First-principles data

When hexagonal diamond Si is calculated with PET-MAD-S 1.6 (machine-learned potential), the lowest zone-centre optic mode frequency (negative when imaginary) is 118.9 cm^-1.
We ran MACE-MPA-0 (machine-learned potential) on Al2GeIn2MgO8 (Cm, No. 8) and found that its lowest zone-centre optic mode frequency (negative when imaginary) is 67.38 cm^-1.
When Cs2F6Pt (Fm-3m, No. 225) (on the lattice of Cs2NiF6) is calculated with GGA-PBEsol, the lowest zone-centre optic mode frequency (negative when imaginary) is 64.15 cm^-1, the average electronic part of the relative permittivity is 2.417, the directionally averaged long-wavelength refractive index is 1.555 and the birefringence n∥ − n⊥ relative to the optic axis is 0.000. In experiments on unstrained Cs2F6Pt (P-3m1), the refractive index is 1.573 (single crystal, middle principal value).
We ran MACE-MPA-0 (machine-learned potential) on C2LiS2 (C2/m, No. 12) (remark: doubtful: it relaxed to a cell whose proportions differ from the given one's by over 8%) and found that its lowest zone-centre optic mode frequency (negative when imaginary) is 48.68 cm^-1.
When scheelite-type O4RbRe is calculated with r²SCAN, the lowest zone-centre optic mode frequency (negative when imaginary) is 44.98 cm^-1, the average electronic part of the relative permittivity is 2.567, the directionally averaged long-wavelength refractive index is 1.602 and the birefringence n∥ − n⊥ relative to the optic axis is 0.025.
We ran MACE-MPA-0 (machine-learned potential) on La2O6SbSc (R3, No. 146) and found that its lowest zone-centre optic mode frequency (negative when imaginary) is 55.29 cm^-1.
We ran EAM (force field) on Co4Ni5 (I4/mmm, No. 139) and found that its lowest zone-centre optic mode frequency (negative when imaginary) is 172.4 cm^-1.
We ran r²SCAN on La2FeIr4Si3 (P-4m2) (remark: not the ground state) and found that its lowest zone-centre optic mode frequency (negative when imaginary) is 73.02 cm^-1.
We ran GGA-PBEsol on Cu3Bi3Te5Se (Cm) and found that its lowest zone-centre optic mode frequency (negative when imaginary) is 22.35 cm^-1.
When CdHgZnS3 (P3m1) is calculated with DFT-LDA, the lowest zone-centre optic mode frequency (negative when imaginary) is 20.04 cm^-1.
We ran MACE-MPA-0 (machine-learned potential) on Al4As2NSb (R3m, No. 160) and found that its lowest zone-centre optic mode frequency (negative when imaginary) is 50.87 cm^-1.
We ran PET-OMat-S (machine-learned potential) on CoIr2PdSi2 (P3m1, No. 156) and found that its lowest zone-centre optic mode frequency (negative when imaginary) is 61.04 cm^-1.
When CaCu2Sn2 (I4/mmm, No. 139) is calculated with SevenNet-0 (machine-learned potential), the lowest zone-centre optic mode frequency (negative when imaginary) is -58.75 cm^-1.
When Ta4Ru3 (P6/mmm) is calculated with MACE-MPA-0 (machine-learned potential), the lowest zone-centre optic mode frequency (negative when imaginary) is 59.22 cm^-1.
When Cu2O6SnZn3 (P31m, No. 157) is calculated with GGA-PBEsol, the lowest zone-centre optic mode frequency (negative when imaginary) is -35.44 cm^-1.
When Au2GaInS4 (I-42m, No. 121) is calculated with PET-MAD-S 1.6+D3(BJ) (machine-learned potential), the lowest zone-centre optic mode frequency (negative when imaginary) is -55.27 cm^-1.